Calculated properties

Measurements on Ni (Fm-3m) find a Debye temperature of 456 K (calorimetric, specific-heat curve fitting). revPBE gives Ni (Fm-3m) an elastic Debye temperature of 473.3 K. vdW-DF-C09 gives magnesium phosphide (Mg3P2) (P-3m1) an elastic Debye temperature of 459.6 K. DFT (PBEsol) gives Cd2HgS2Se (Imm2) an elastic Debye temperature of 186.0 K. r2SCAN meta-GGA predicts that RhRu3 (P-6m2) has an elastic Debye temperature of 524.6 K. DFT (PBEsol) predicts that SnSiO4 (P21212) has an elastic Debye temperature of 691.3 K. GFN1-xTB (tight binding) gives Al6AsP5 (C222) an elastic Debye temperature of 453.5 K. DFT (PBEsol) gives zirconia (ZrO2) (P4_2/nmc) (remark: doubtful) an elastic Debye temperature of 528.6 K. RPBE gives C2NbV (P4/mmm) an elastic Debye temperature of 820.6 K. DFT (PBEsol) gives GaN3ScY (P3m1) an elastic Debye temperature of 544.4 K. DFT (PBEsol) gives BGaP2 (R3m) an elastic Debye temperature of 607.5 K. MACE-MPA-0+D3(BJ) (machine-learned potential) predicts that In5AlN4P2 (Cm) has an elastic Debye temperature of 315.9 K. GFN1-xTB (tight binding) predicts that SnSi5 (Imm2) has an elastic Debye temperature of 416.6 K. In experiments on Co (Fm-3m), the Debye temperature is 410 K (cubic). r2SCAN meta-GGA predicts that fcc cobalt has an elastic Debye temperature of 511.0 K. PET-OMAD-S+D3(BJ) (machine-learned potential) predicts that Ga2AlAs3 (I-4m2) has an elastic Debye temperature of 324.8 K. PET-OMAD-S+D3(BJ) (machine-learned potential) gives Al2GaIn3Sb6 (Cm) an elastic Debye temperature of 221.4 K. DFT (PBEsol) predicts that F3LiZn (Pnma) has an elastic Debye temperature of 436.1 K. rigid-ion Morse (force field) predicts that O10Sn3Ti2 (Cmmm) has an elastic Debye temperature of 668.4 K. DFT (PBEsol) predicts that HfN2Zr (P4/mmm) has an elastic Debye temperature of 573.7 K. DFT (PBE) predicts that CdMg3S6Zn2 (P3m1) has an elastic Debye temperature of 313.3 K. In experiments on MoC (phase not stated), the Debye temperature is 620 K. DFT (PBEsol) gives γ-MoC (P-6m2) an elastic Debye temperature of 824.9 K. DFT (PBEsol) gives Cd2MgS4Zn (P3m1) an elastic Debye temperature of 259.1 K. DFT (PBEsol) predicts that RbHSO4 (P21/c) has an elastic Debye temperature of 212.7 K. DFT (PBE) predicts that GeHf2O6 (C2) has an elastic Debye temperature of 191.1 K. DFT (PBEsol) predicts that CuO2Sr (P4/mmm) (in the CaCuO2 lattice) has an elastic Debye temperature of 576.3 K.